Simulation summary

formula & space group & system & theory & work function [eV] \\
\hline
TaSn2 & I4/mcm & (101) surface, 8.6 Å film & r²SCAN & 4.4 \\